Simulation summary

The band of the C-C stretch of CH bonded to two C and Hf (mixed with the bend of CH bonded to two C and Hf; 2 modes per cell) at the reacting site after the step O-H* + HfCp(NMe2)3 → O-Hf(C5H5)(NMe2)2* + HNMe2 on low-cristobalite SiO2(101) (single-silanol coverage: 4.9 nm⁻²) (computational cell 1.6 nm² in area) was studied in rev-vdW-DF2 (remark: the product may have lower forms), where its bond length averaged over the stretching bonds equals 1.421 angstrom.